First-principles data

Within LAK on r²SCAN geometries, a Ga atom (bonded to 4 O; 3.82 Å from the defect) at an O vacancy holding two H (charge +2; as one H on metal and a hydroxyl; the missing O was bonded to 3 Ga; nearest metals Ga at 1.8 Å, Ga at 1.8 Å, Ga at 2.5 Å, Ga at 3.3 Å and Ga at 3.4 Å) in Ga-Zn-O in the amorphous phase (Ga:Zn at. ratio 5:1) (remark: such values missed their lab check; a learned potential made the glass) is found to have a ⁷¹Ga quadrupole coupling C_Q (eQV_zz/h) of -20.9 MHz.
A Ga atom (bonded to 4 O at 1.85 to 1.89 Å) in Ga-Zn-O in the amorphous phase (Ga:Zn at. ratio 2:1) (defect-free, quenched sample 6) was studied in r²SCAN with semicore states (remark: such values missed their lab check; a learned potential made the glass), where its ⁷¹Ga quadrupole coupling C_Q (eQV_zz/h) equals 14.0 MHz.
Within HSE06 on r²SCAN geometries, a Ga atom (bonded to 4 O; 3.78 Å from the defect) at an O vacancy (charge 0; the missing O was bonded to 1 Ga and 2 Zn; nearest metals Ga at 1.4 Å, Zn at 1.5 Å, Zn at 1.8 Å, Ga at 3.3 Å and Ga at 3.4 Å) in Ga-Zn-O in the amorphous phase (Ga:Zn at. ratio 1:1) (remark: such values missed their lab check; a learned potential made the glass) is found to have a ⁷¹Ga quadrupole coupling C_Q (eQV_zz/h) of -17.1 MHz.
A Ga atom (bonded to 5 O; 3.56 Å from the defect) at interstitial H (charge -1; as H on metal; nearest metals Ga at 1.5 Å, Ga at 2.7 Å, Ga at 2.9 Å, In at 3.2 Å and Ga at 3.3 Å) in In-Ga-O in the amorphous phase (In:Ga at. ratio 1:5) was studied in LAK on r²SCAN geometries (remark: such values missed their lab check; a learned potential made the glass; usually not the lowest form at this charge; includes a lasting rearrangement of the glass), where its ⁷¹Ga quadrupole coupling C_Q (eQV_zz/h) equals -17.4 MHz.
A Ga atom (bonded to 4 O; 2.75 Å from the defect) at interstitial H (charge -1; as H on metal; nearest metals Zn at 1.6 Å, Ga at 1.8 Å, Ga at 2.4 Å, Ga at 2.8 Å and Ga at 2.9 Å) in a-In–Ga–Zn–O with cation ratio In:Ga:Zn = 1:4:1 was studied in DFT-r2SCAN (remark: such values missed their lab check; a learned potential made the glass; usually not the lowest form at this charge; includes a lasting rearrangement of the glass), where its ⁷¹Ga quadrupole coupling C_Q (eQV_zz/h) equals 22.9 MHz and its quadrupolar asymmetry equals 0.68.
A Ga atom (bonded to 4 O at 1.81 to 1.87 Å) (the higher in coupling of 2 such) in Ga-Zn-O in the amorphous phase (Ga:Zn at. ratio 1:2) (defect-free, quenched sample 5) was studied in r²SCAN with semicore states (remark: such values missed their lab check; a learned potential made the glass), where its ⁷¹Ga quadrupole coupling C_Q (eQV_zz/h) equals 14.7 MHz.
A Ga atom (bonded to 4 O and 1 H; to 4 O without the defect; 1.72 Å from the defect) at an O vacancy holding one H (charge -1; as H on metal; the missing O was bonded to 1 In, 1 Ga and 2 Zn; nearest metals In at 1.6 Å, Ga at 1.6 Å, Zn at 2.5 Å, Ga at 2.9 Å and Zn at 2.9 Å) in a-In–Ga–Zn–O with cation ratio In:Ga:Zn = 1:1:2 was studied in DFT-r2SCAN (remark: such values missed their lab check; a learned potential made the glass; metals trap two of the electrons, and in HSE06 such forms are almost never as stable as charge +1; the sign means little, as η is near 1), where its ⁷¹Ga quadrupole coupling C_Q (eQV_zz/h) equals 15.2 MHz and its quadrupolar asymmetry equals 0.90.
A Ga atom (bonded to 5 O at 1.89 to 2.01 Å) in amorphous In-Ga-Zn oxide (In:Ga:Zn = 2:3:1) (defect-free, quenched sample 6) was studied in LAK on r²SCAN geometries (remark: such values missed their lab check; a learned potential made the glass), where its ⁷¹Ga quadrupole coupling C_Q (eQV_zz/h) equals -6.0 MHz.
A Ga atom (bonded to 5 O; 2.64 Å from the defect) at interstitial H (charge +1; as a hydroxyl; nearest metals Ga at 2.6 Å, Ga at 2.6 Å, Ga at 2.7 Å, Ga at 3.1 Å and In at 3.3 Å) in In-Ga-O in the amorphous phase (In:Ga at. ratio 1:2) was studied in HSE06 on r²SCAN geometries (remark: such values missed their lab check; a learned potential made the glass; includes a lasting rearrangement of the glass), where its ⁷¹Ga quadrupole coupling C_Q (eQV_zz/h) equals -13.5 MHz.
A Ga atom (bonded to 4 O; 2.46 Å from the defect) at interstitial H (charge +1; as a hydroxyl; nearest metals Ga at 2.5 Å, In at 2.7 Å, In at 3.0 Å, Zn at 3.0 Å and Ga at 3.1 Å) in a-In–Ga–Zn–O with cation ratio In:Ga:Zn = 1:2:1 was studied in LAK on r²SCAN geometries (remark: such values missed their lab check; a learned potential made the glass), where its ⁷¹Ga quadrupole coupling C_Q (eQV_zz/h) equals 10.9 MHz.
A Ga atom (bonded to 4 O; 3.13 Å from the defect) at interstitial H (charge +1; as a hydroxyl; nearest metals Zn at 2.3 Å, Ga at 2.3 Å, Zn at 2.8 Å, Ga at 2.9 Å and Ga at 3.0 Å) in amorphous In-Ga-Zn oxide (In:Ga:Zn = 1:3:2) was studied in HSE06 on r²SCAN geometries (remark: such values missed their lab check; a learned potential made the glass; includes a lasting rearrangement of the glass), where its ⁷¹Ga quadrupole coupling C_Q (eQV_zz/h) equals 25.4 MHz.
Within DFT-r2SCAN, a Ga atom (bonded to 4 O; 3.93 Å from the defect) at an O vacancy (charge 0; the missing O was bonded to 2 In, 1 Ga and 1 Zn; nearest metals In at 1.7 Å, Zn at 1.9 Å, Ga at 2.1 Å, In at 2.7 Å and Zn at 3.7 Å) in amorphous In-Ga-Zn oxide (In:Ga:Zn = 2:1:3) (remark: such values missed their lab check; a learned potential made the glass; the sign means little, as η is near 1) is found to have a ⁷¹Ga quadrupole coupling C_Q (eQV_zz/h) of -13.3 MHz and a quadrupolar asymmetry of 0.91.